First-principles data

When Rb₂Be₈AsP₅ (P2/m) is calculated with HSE06 (remark: doubtful: it includes the strain energy of another functional's geometry), the energy of mixing from RbBe4P3 and RbBe4As3 in the R-3m structure is 1.432 meV/atom.